Computed values

We ran DFT-r2SCAN on RaZrTi5O3N5 in I4/mmm and found that its γ (most stable face and termination) is 0.43 J m⁻². When Al1 Cu7 in Fm-3m is calculated with DFT-r2SCAN, the γ (most stable face and termination) is 1.44 J m⁻² and the work function Φ for the most stable facet and termination is 4.83 eV.